Within r2SCAN+rVV10, P42/nmc ZrO2(100) on R-3m GaGeTe(0001), fit 2 is found to have an interfacial work of separation of 0.472 J m-2, a minimum distance across the interface d_min of 3.24 angstrom and an interfacial dipole of 0.270 eV.
Within DFT-r2SCAN, the (120) surface of Zr5Te4 (space group I4/m) is found to have a work function φ of 3.53 eV.
the nickel(100)–1L-Bi₂Se₃ interface was studied in r2SCAN+rVV10 with HSE06 band edges (remark: the sheet didn't stay whole; this method failed a lab check: a barrier's change between two contacts, against spectra), where its p-type SBH equals 1.51 eV.
Within DFT-PBEsol, ordered Zr₀.₂₅Ti₀.₇₅Re (space group Im3̄m) is found to have an E_form of -0.30 eV per atom.